Computed values

According to PBEsol, trigonal Zn₄SSe₃ (112̄0) (P3m1) (5.9 Å film) has an ionization energy of 5.99 eV.
According to OFR2, M-YTaO₄ (110) (C2/c) (9.5 Å film) has an ionization energy of 5.13 eV.
At the r²SCAN level, trigonal MgCd₂Se₃ (101̄0) (P3̄m1) (10.3 Å film) shows an ionization energy of 5.17 eV.
At the HISS level, a (001) film of BaMgS2 (about 9 Å thick (on the ordered crystal's own axes), with Sr for the outermost Ba) shows an ionization energy of 5.64 eV.
According to HLE17, a 2D sheet of ZrSHBr (remark: doubtful) has an ionization energy of 8.39 eV.
According to HSE06, the (100) surface of Ag2S3 (Fdd2) (6.0 Å film) has an ionization energy of 6.20 eV.
According to BEEF-vdW, a 2D sheet of rhombohedral Ca₂MnI₆ (R3̄) (2 layers) has an ionization energy of 6.30 eV.
According to vdW-DF3-opt2, orthorhombic RbCuO₂ (100) (Cmcm) (7.3 Å film) has an ionization energy of 3.77 eV.
At the vdW-DF-cx level, hexagonal BaBr₂ (101̄0) (7.3 Å film) shows an ionization energy of 6.96 eV.
At the rVV10 level, a 2D sheet of tetragonal ZrOTe (P4/nmm) (2 layers) shows an ionization energy of 5.33 eV.
At the OFR2 level, monoclinic MgV₂O₆ (001) (C2/c) (10.8 Å film) shows an ionization energy of 8.03 eV.
At the PBEsol level, monoclinic GaAlBAs₃ (010) (Cm) (3.8 Å film) shows an ionization energy of 5.34 eV.